Computed values

Formula, Case, Functional, Remark, Result
free-standing (101) slab of tetragonal (P42/nmc) ZrO₂ with 6 cation layers, "indexed on a 3.6 × 3.6 × 5.2 Å cell, with 2 H2O taken up on each face, doped with 2 Y for Zr and 1 O vacancy per 45 Å² cell, dopants in the outermost cation layer", one-shot HSE06 on r2SCAN+rVV10 orbitals and geometries, not checked against measurements; sensitive to the arrangement of H; the k-mesh can miss a band edge, IP (surface near the dopants) 6.49 eV; ionisation potential of the surface furthest from the dopants 7.69 eV; dopant-side electron affinity 0.81 eV; surface electron affinity on the side of the slab furthest from the dopant atoms 2.01 eV; computed band gap (counting any surface states) 5.68 eV
"free-standing (101)-oriented anatase TiO₂ film (I41/amd, 6 cation layers thick)", "2×1 cell, bare faces, 1 beryllium in place of titanium and 1 oxygen vacancy per 39 Å² cell, dopants in the middle layers", one-shot HSE06 on r2SCAN+rVV10 orbitals and geometries, not checked against measurements; the k-mesh can miss a band edge, depth of the valence band maximum below the higher of the two surface vacuum levels 8.50 eV; depth of the valence band maximum below the lower of the two surface vacuum levels 8.33 eV